Simulation summary

Compound & Space group & Functional & Elastic shear modulus [GPa] & Elastic modulus (E) [GPa] \\
\hline
AuSi & Cmcm, orthorhombic & r²SCAN & 30 & 81 \\